Computed values

DFT (r2SCAN) predicts that TaNi14In [P4/mmm] has a theoretical band gap with spin-orbit coupling of 0.00 eV. DFT (r2SCAN) gives tetragonal MnNiPdAu [I-4m2] a theoretical band gap with spin-orbit coupling of 0.00 eV. hybrid DFT (HSE06) predicts that tetragonal TaSe4 [P4/mcc] has a theoretical band gap with spin-orbit coupling of 0.00 eV. DFT (r2SCAN) gives tetragonal AcRuGeN [P4/nmm] a theoretical band gap with spin-orbit coupling of 0.00 eV. hybrid DFT (HSE06) predicts that tetragonal AcRhPbO [P4/nmm] has a theoretical band gap with spin-orbit coupling of 0.00 eV. DFT (r2SCAN) gives Hf4InSnN2 [P-6m2] a theoretical band gap with spin-orbit coupling of 0.00 eV. DFT (r2SCAN) gives La4CoSnBi [Cmcm] a theoretical band gap with spin-orbit coupling of 0.00 eV. r2SCAN+rVV10 gives La8Sb3As3 [C2] a theoretical band gap with spin-orbit coupling of 0.00 eV. DFT (r2SCAN) gives monoclinic Hf2NbN3 [C2/m] a theoretical band gap with spin-orbit coupling of 0.00 eV. hybrid DFT (HSE06) gives monoclinic Ba2PtAs2 [C2/m] a theoretical band gap with spin-orbit coupling of 0.00 eV. hybrid DFT (HSE06) gives trigonal Ba3SnSb2O9 [P-3m1] a theoretical band gap with spin-orbit coupling of 0.00 eV. DFT (r2SCAN) predicts that orthorhombic Ti4Mn3Ir [Pmmm] has a theoretical band gap with spin-orbit coupling of 0.00 eV.